DFT results

clean (0001) surface of ruthenium, tricarbonyl(trimethylenemethane)ruthenium adsorbed on a full inhibitor layer of pentanenitrile (bound by BuCN → C5H8N* + ½ H2; 2.5 per nm²), less one molecule per cell,, in-plane cell area 1.57 nm² | r²SCAN+rVV10 | d(Ru_mol···N_inh), shortest 2.13 Å | closest approach of the molecule's C to any surface Ru atom 1.93 Å | h(Ru) of the precursor above the uppermost heavy atom of the unperturbed layer -0.5 Å | net Bader charge of the adsorbed molecule -0.64 e